Calculated properties

- a-InGaZnO (In:Ga:Zn = 4:1:1), O atom (bonded to 3 In and 1 Ga at 1.88 to 2.41 Å), defect-free quenched configuration #1: DFT-r2SCAN (remark: such values missed their lab check; a learned potential made the glass) ¹⁷O quadrupolar coupling constant C_Q -3.37 MHz, η_Q 0.84
- OH-terminated amorphous Ta2O5 (4.7 OH nm⁻²), MoCl5 adsorbed on a full inhibitor layer of bis(dimethylamino)dimethylsilane (bound by SiMe2(NMe2)2 + H* → SiC4H12N* + C2H7N; 3.1 per nm²), less one molecule per cell,, cell footprint 1.27 nm²: transition-state theory on optB88-vdW//r2SCAN+rVV10 (remark: not checked against measurements; one patch of a glass that a learned potential made; the adsorbed precursor is ionized, so this holds only at about one per cell; the slab has a lower form; with estimated vibrations) Arrhenius activation energy of molecular desorption at 400 °C 0.94 eV, log10[k_des,mol (s⁻¹)] at 250 °C 7.5, log10[k_des,mol (s⁻¹)] at 400 °C 9.5, log10[k_des,mol (s⁻¹)] at 550 °C 10.8
- H_i in a-Ga-Zn-O (Ga:Zn = 1:1), mean over samples, E_F = E_CBM, vs. ½H2: HSE06 (relaxed in HSE06) (remark: a learned potential made the glass; the activation energy is too high, to judge by measurements) ΔE_f(min) + ΔE_m(long-range) for charge state +1 0.90 eV
- am-InGaZnO4, O atom (of a hydroxyl; neighbours Ga at 2.02 Å (which has 6 O), In at 2.23 Å (5 O), In at 2.48 Å (5 O); H at 0.981 Å; 0.98 Å from the defect) at interstitial H (charge +1; as a hydroxyl; nearest metals In at 2.3 Å, Ga at 2.4 Å, In at 2.5 Å, Ga at 2.6 Å and Ga at 2.9 Å), spectrum broadened by 1 eV, photon energies calibrated using the experimental ZnO peak: r2SCAN with a full core hole (remark: such values missed their lab check; a learned potential made the glass) oxygen K-edge photoabsorption onset (defined by σ reaching 0.25 Mb) 533.44 eV, O K-edge XAS centroid (528–548 eV) 539.33 eV, O K-edge XAS peak position (1st of 3 peaks) 534.5 eV, E_peak (O K-edge XAS, 2nd of 3 peaks) 536.5 eV, oxygen K-edge NEXAFS peak position (3rd peak out of 3) 540.2 eV
- a-InGaZnO (In:Ga:Zn = 1:2:1), O atom (bonded to 3 Ga at 1.84 to 2.02 Å), defect-free quenched configuration #1: DFT-r2SCAN (remark: such values missed their lab check; a learned potential made the glass; the sign means little, as η is near 1) ¹⁷O quadrupolar coupling constant C_Q 3.39 MHz, η_Q 0.94
- thermal atomic layer deposition of Mo on Mo(321) using Mo(C6H6)2, O3 and H2, pulsed in that order, doses: 10 Pa for 2 s then 100 Pa for 10 s then 100 Pa for 10 s, with 5 s purges: a mean-field microkinetic model on r2SCAN+rVV10//rev-vdW-DF2 (worse than guessing on published processes) (remark: this model missed its lab check; every site acts as a step edge in the model; the precursor already loosens a ligand as it lands; the model has no sink for the precursor's carbon, so any that stays limits growth; saturation is unsure, as dense layers rebuild the surface; self-limited growth) net Mo atom uptake per ALD cycle at 400 °C 2.6 atoms/nm²
- amorphous MoO3 with 4.1 OH/nm² (model of the native oxide on Mo), full inhibitor layer of aniline (bound by aniline + OH* → C6H6N* + H2O), 1.46 nm² slab cell, inhibitor loading 2.7 molecules/nm²: r2SCAN+rVV10 (remark: one patch of a glass that a learned potential made; this layer may not form) average N-Mo distance in the surface bonds 2.06 angstrom, mean q_B of the largest adsorbed fragment of each molecule -0.24 e, Δμ_z of the cell relative to the uninhibited surface, with z along the outward normal and positive meaning positive end outward 1.10 e Å
- amorphous In-Ga-Zn oxide (In:Ga:Zn = 1:3:2), Zn atom (neighbours O at 1.94, 1.97, 1.98 and 2.07 Å; nearest metal Ga at 2.94 Å; 4.92 Å from the defect) at an O vacancy (charge +1; the missing O was bonded to 1 In and 2 Ga; nearest metals Ga at 1.8 Å, Ga at 1.8 Å, In at 2.5 Å, Ga at 3.0 Å and Zn at 3.2 Å): LAK on r2SCAN geometries (remark: a learned potential made the glass; this form is never the stable one in HSE06) s-orbital spin population in the atom's PAW sphere 0.003 electrons, spin-up minus spin-down p occupancy of the atom's PAW sphere 0.003 electrons, d-orbital spin population in the atom's PAW sphere 0.002 electrons